Simulation summary

## Ir lattice-matched in-plane to an Pd(111) substrate
RPBE results
remark: the same calculation in r2SCAN+rVV10 missed its lab check on wetting; the program warned about an electronic state; the slab's magnetism may be an artefact
layer 2 addition energy per atom, relative to the equilibrium bulk metal: -0.07 eV
layer 3 addition energy per atom, relative to the equilibrium bulk metal: -0.03 eV

## diamond cubic Si, S$_\text{Si}$ defect, overall spin moment 1 μB when the defect charge is +1, 0 μB when it is 0
DFT-HSE06 results
remark: such barriers missed their lab check, and real ones can be far lower
Marcus barrier for electron capture in charge state +1: 0.58 eV

## Al-Sc compound Al$_3$Sc (Pm-3m), freestanding NW (wire axis ∥ [110], D = 0.55 nm), 8 atoms/cell, cell formula Al$_6$Sc$_2$, 300 K, I ∥ wire axis
RPBE on rescaled r²SCAN geometries results
remark: not checked against measurements
ballistic conductance: 4.07 G₀
ballistic electrical conductance divided by cross-section area: 1.30 ×10¹⁵ S/m²
ratio of ballistic conductance per cross-sectional area to that of the bulk: 2.32
conductivity ratio σ/σ$_{bulk}$ assuming equal, constant relaxation times: 1.75

## bare tungsten(110), Mo(CO)6 adsorbed on a full inhibitor layer of butanal (bound by butanal → C4H7O* + ½ H2; 4.0 per nm²), less one molecule per cell,, 1.48 nm² periodic slab, gas held at 10 Pa
transition-state theory on rev-vdW-DF2//r²SCAN+rVV10 results
remark: not checked against measurements; with estimated vibrations
log10 of the equilibrium fractional coverage of the molecular (non-dissociated) precursor state at 250 °C, ignoring its reactions: -9.7

## tetragonal (P42/nmc) Hf0.5Zr0.5O2, clamped to the polar phase's (101) plane at -2% biaxial strain, in its own lowest orientation, one quasi-random Hf16Zr16O64 cell
r²SCAN+rVV10 results
cell volume divided by the number of cation sites: 32.70 Å3
σ$_∥$ (mean in-plane stress, tensile positive): -7.4 GPa

## SiC (P6$_3$mc), V_C at the Si-core 90° Shockley partial dislocation on the basal plane, 4H polytype, Burgers vector 1/3⟨1-100⟩, line along ⟨11-20⟩, glide plane (0001), core structure: glide set, with the double-period reconstruction, one defect per 12.3 Å of line
DFT-r2SCAN results
remark: this method missed its lab check in Si
defect–dislocation binding energy at E$_F$ = E$_V$ + 0.48 eV, positive for attraction: 1.47 eV
defect–dislocation binding energy at E$_F$ = E$_V$ + 2.4 eV, positive for attraction: 2.99 eV

## a-In$_2$O$_3$, O atom (of a hydroxyl; neighbours In at 2.17 Å (which has 5 O), In at 2.19 Å (5 O), In at 2.61 Å (6 O); H at 0.971 Å; 0.97 Å from the defect) at an O vacancy holding two H (charge +2; as one H on metal and a hydroxyl; the missing O was bonded to 4 In; nearest metals In at 1.9 Å, In at 2.2 Å, In at 2.3 Å, In at 2.5 Å and In at 3.7 Å)
DFT-r2SCAN results
remark: such values missed their lab check; a learned potential made the glass
¹⁷O quadrupolar coupling constant C_Q: -5.78 MHz
electric-field-gradient (EFG) asymmetry η: 0.81

## amorphous InGaZnO4 (cooled at 3 K/ps), O atom (neighbours Ga at 1.83 Å (which has 3 O), Zn at 1.92 Å (4 O), In at 2.08 Å (5 O); 2.78 Å from the defect) at an O vacancy (charge +1; the missing O was bonded to 2 Ga and 1 Zn; nearest metals Ga at 1.6 Å, Zn at 1.7 Å, Ga at 2.1 Å, Zn at 3.6 Å and Zn at 3.6 Å)
DFT-r2SCAN results
remark: a learned potential made the glass; this form is never the stable one in HSE06
s-like net spin within the atom's PAW radius: 0.004 electrons
l = 1 projected spin population in the atom's PAW augmentation sphere: 0.045 electrons